Compound	Symmetry	System	Functional	Remark	Isotropic hyperfine constant a(²⁹Si) [MHz]	Anisotropic HF interaction constant b for ²⁹Si (defined by A∥ = a + 2b) [MHz]
4H-CSi	P6₃mc, No. 186	chlorine–arsenic defect pair (Cl_C–As_Si), 4H polytype, charge +1, spin 1/2, on the hexagonal site of C and the hexagonal site of Si, about Cs symmetry, nucleus: Si with 4 C at 1.89 to 1.90 Å, 2.65 Å from the atom with the most spin	hybrid DFT (HSE06)	the isotropic part lacks core polarization	0.06	-1.42
Si-I	-	chromium–indium defect pair (Crᵢ–In_Si), charge +1, spin 2, about Cs symmetry, nucleus: Si with 4 Si at 2.32 to 2.36 Å, 4.84 Å from the atom with the most spin, mean of 2 alike	r2SCAN on HSE06 geometries	the isotropic part lacks core polarization	-6.04	-0.26